Calculations on SiGe (P63/mmc) with PBE yield a mean Fermi velocity ⟨v_F⟩ of 11.68 10⁵ m/s and a relative total energy (P21 phase taken as zero) of 330.9 meV atom⁻¹.
With WC, we obtain for AuTlSeTe (No. 156) (P = 2 GPa) a mean Fermi velocity ⟨v_F⟩ of 2.964 10⁵ m/s.
With PBEsol, we obtain for PtCoO₂ delafossite (P = 1.5 GPa) a mean Fermi velocity ⟨v_F⟩ of 5.944 10⁵ m/s, a polarization-averaged intraband plasma energy of 4.556 eV, an intraband plasma frequency ω_p (E ∥ ab) of 5.577 eV, a mean ρ_0 × λ over crystal directions of 19.79 10⁻¹⁶ Ω m² and a product of resistivity and electron mean free path in the ab plane of 13.21 10⁻¹⁶ Ω m².
With PBEsol, we obtain for GdZn₂ (No. 191) (P = 3 GPa) a mean Fermi velocity ⟨v_F⟩ of 4.160 10⁵ m/s, a spin polarisation near the Fermi level of 12.95 % and a maximum atom-resolved spin moment of 7.070 μB.
Calculations on CuSiSb₂ (No. 123) (P = 2 GPa) with PW91+SOC (remark: doubtful) yield a mean Fermi velocity ⟨v_F⟩ of 9.537 10⁵ m/s.
With PBE, we obtain for HfCrN₂ (No. 187) a mean Fermi velocity ⟨v_F⟩ of 1.529 10⁵ m/s.
With LDA, we obtain for ZrAl₂Pb (No. 25) (remark: doubtful) a mean Fermi velocity ⟨v_F⟩ of 4.672 10⁵ m/s.
With r2SCAN, we obtain for Fe₃Ni (No. 221) (with the lattice vectors of Fe₃Pt) (remark: doubtful) a mean Fermi velocity ⟨v_F⟩ of 2.823 10⁵ m/s.